Within DFT-r2SCAN, Pd4CuIn [C2/m, monoclinic] is found to have an avg. Bader vol. (Pd) of 16.1 Å^3, an avg. Bader vol. (Cu) of 11.9 Å^3 and an avg. Bader vol. (In) of 14.4 Å^3.
ScMg2Rh [Cmcm, orthorhombic] was studied in DFT-r2SCAN, where its optical dielectric constant (real part, 633 nm) equals -3.9 and its ε″(633 nm) equals 13.
Y6Pt2In [Immm] was studied in DFT-r2SCAN, where its theoretical energy band gap equals 0.00 eV.
Within r²SCAN+U, BaFe(PO4)F2 [P21/c] is found to have an incompressibility of 86 GPa.
Sc4RhCu2Ga [R-3m, rhombohedral] was studied in DFT-r2SCAN, where its Sc–Rh nearest-neighbor distance equals 2.74 Å, its Sc–Cu nearest-neighbor distance equals 2.77 Å and its Sc–Ga nearest-neighbor distance equals 2.85 Å.
LaNiGe3 [I4mm] was studied in DFT-r2SCAN, where its atomic volume equals 18.8 Å3/atom.
Within r²SCAN+rVV10, BaPdSe2 [Cmcm, orthorhombic] is found to have a B/G ratio of 2.12, a longitudinal sound velocity vL of 3.42 km s⁻¹, a speed of sound (transverse waves) of 1.84 km s⁻¹, an average elastic wave velocity vm of 2.05 km s⁻¹, a Debye temperature (ΘD) of 201 K and a minimum lattice thermal conductivity of 0.43 W/(m·K).
AgGa4Sn [C2/m, monoclinic] was studied in DFT-r2SCAN, where its incompressibility equals 59 GPa.
Within DFT-r2SCAN, KTlZnF6 [P-31c, trigonal] is found to have a ΔHf of -2.44 eV per atom.
Within r²SCAN+rVV10, InHCl [I4/mmm] is found to have an occupied Cl 3p band center relative to the valence band maximum of -2.90 eV.
Within DFT-r2SCAN, LuNiZn4 [P-6m2, hexagonal] is found to have a NN Zn–Zn separation of 2.48 Å, a Ni–Zn nearest-neighbor distance of 2.52 Å and a Lu–Ni nearest-neighbor distance of 2.92 Å.
Within DFT-r2SCAN, calcium nitride [R-3c, rhombohedral] is found to have an in-plane (ab) electron effective mass of 0.38 m_0 and an electron effective mass along c of 0.22 m_0.
Within DFT-r2SCAN, Ba2SrLaO4 [P2/m] is found to have an incompressibility of 92 GPa.
Within DFT-r2SCAN, LiAgInF5 [C2/c, monoclinic] is found to have an avg. Bader vol. (Li) of 3.0 Å^3, an avg. Bader vol. (Ag) of 21.1 Å^3, an avg. Bader vol. (In) of 11.0 Å^3 and an avg. Bader vol. (F) of 15.7 Å^3.
Within r²SCAN+rVV10, Cs2MnSnS4 [Fddd, orthorhombic] is found to have an average QTAIM charge of Cs of 0.83 e, an average QTAIM charge of Mn of 1.16 e, an average QTAIM charge of Sn of 1.51 e and an average QTAIM charge of S of -1.08 e.
Within DFT-r2SCAN, La8RuRh2Pd [P2/m] is found to have a Rh 4d PDOS per atom integrated over occupied states of 8.3, a band center ε_4d − EF of occupied Rh states of -2.97 eV, a Pd 4d PDOS per atom integrated over occupied states of 9.2 and a band center ε_4d − EF of occupied Pd states of -3.97 eV.
Sr2Ir4ZnGa3 [P-4m2, tetragonal] was studied in DFT-r2SCAN, where its atomic volume equals 18.9 Å3/atom.
Within r²SCAN+rVV10, Cs2AgHCl6 [P4_2/mnm, tetragonal] is found to have a Cs 5p PDOS per atom integrated over occupied states of 6.0, an occupied Cs 5p band center relative to the valence band maximum of -6.11 eV, an Ag 4d PDOS per atom integrated over occupied states of 9.3, an occupied Ag 4d band center relative to the valence band maximum of -4.13 eV, a H 1s PDOS per atom integrated over occupied states of 0.5 and an occupied H 1s band center relative to the valence band maximum of -4.65 eV.
Within DFT-r2SCAN, La2YSbO7 [Imma, orthorhombic] is found to have a 11 component of the elastic stiffness tensor in Voigt notation of 240 GPa, a 12 component of the elastic stiffness tensor in Voigt notation of 93.7 GPa, a 13 component of the elastic stiffness tensor in Voigt notation of 97.0 GPa, a 22 component of the elastic stiffness tensor in Voigt notation of 296 GPa, a 23 component of the elastic stiffness tensor in Voigt notation of 123 GPa and a 33 component of the elastic stiffness tensor in Voigt notation of 251 GPa.
Within DFT-HSE06, CoSbSe [P2/m, monoclinic] is found to have a theoretical energy band gap of 0.00 eV.
La3Ir4Al7 [C2/m] was studied in DFT-r2SCAN, where its total DOS at the Fermi energy calculated with SOC equals 0.51 per eV per atom and its E_coh with spin-orbit coupling equals 5.26 eV per atom.
Within DFT-r2SCAN, KRhF6 [R-3m, rhombohedral] is found to have a CBM effective mass of 22.00 m_0.
Within DFT-r2SCAN, In3Ga3Bi [R-3, rhombohedral] is found to have an intraband plasma frequency of 6.12 eV, an RMS Fermi velocity of 9.51 ×10⁵ m/s, a bulk resistivity × electron mean free path of 13.4 ×10⁻¹⁶ Ω m², a ħω_p,min of 5.94 eV, a max. plasma freq. of 6.46 eV and a ρλ along the most favorable axis of 12.6 ×10⁻¹⁶ Ω m².
Within DFT-r2SCAN, YMg9Zn2 [I4_1/amd, tetragonal] is found to have a Mg–Zn nearest-neighbor distance of 2.83 Å, a NN Mg–Mg separation of 2.88 Å and an Y–Mg nearest-neighbor distance of 3.58 Å.
Within DFT-r2SCAN, Rh2InSi [P4/mmm, tetragonal] is found to have a Rh 4d PDOS per atom integrated over occupied states of 8.4, a band center ε_4d − EF of occupied Rh states of -3.27 eV, an In 5s PDOS per atom integrated over occupied states of 0.9, a band center ε_5s − EF of occupied In states of -7.30 eV, an In 5p PDOS per atom integrated over occupied states of 2.1 and a band center ε_5p − EF of occupied In states of -4.46 eV.
RuRh2Pt6 [C2/m, monoclinic] was studied in DFT-r2SCAN, where its 11 component of the elastic stiffness tensor in Voigt notation equals 388 GPa, its 12 component of the elastic stiffness tensor in Voigt notation equals 207 GPa, its 13 component of the elastic stiffness tensor in Voigt notation equals 181 GPa, its 22 component of the elastic stiffness tensor in Voigt notation equals 367 GPa, its 23 component of the elastic stiffness tensor in Voigt notation equals 203 GPa and its 33 component of the elastic stiffness tensor in Voigt notation equals 394 GPa.
Ti5Ta2Nb [Fmm2, orthorhombic] was studied in DFT-r2SCAN, where its Ti 3d PDOS per atom integrated over occupied states equals 2.9, its band center ε_3d − EF of occupied Ti states equals -1.33 eV, its Ta 5d PDOS per atom integrated over occupied states equals 4.2, its band center ε_5d − EF of occupied Ta states equals -1.67 eV, its Nb 4d PDOS per atom integrated over occupied states equals 4.5 and its band center ε_4d − EF of occupied Nb states equals -1.72 eV.
La2Ag3In4Ga [P-4m2] was studied in DFT-r2SCAN, where its D(EF) equals 0.41 per eV per atom.
PrMgPt [P-62m] was studied in DFT-r2SCAN, where its total DOS at the Fermi energy calculated with SOC equals 0.76 per eV per atom.
CsSrTiI6 [P1] was studied in r²SCAN+U+rVV10, where its ΔHf equals -1.43 eV per atom.
Within r²SCAN+U, CaLa3Co2O8 [Cm, monoclinic] is found to have a shear modulus of 66.8 GPa, a Young's modulus E of 173 GPa, a lateral contraction ratio ν of 0.29, a ρ of 6.31 g/cc, a bulk modulus under hydrostatic loading of 138 GPa and an AU of 0.20.
As measured, CdO (Fm-3m) has an optical gap of 2.1 eV (mostly optical data, may exceed electronic gap). cadmium oxide [I4/m, tetragonal] was studied in DFT-HSE06, where its theoretical energy band gap equals 1.59 eV.